* P-on-In defect near the interface of Al2O3 on an In-terminated InP(001) substrate, depth 0.9 Å into InP from interface 1 (top cation-terminated InP(001)/Al2O3 interface), bonded to 2 O and 2 P: HISS (remark: one site in one model; one charge is only metastable; includes a wider rearrangement of the stack; not converged with the cell's size; the same calculation in HSE06 missed its lab check) 0/-1 CTL relative to the InP VBM 1.99 eV, -1/-2 CTL relative to the InP VBM 2.04 eV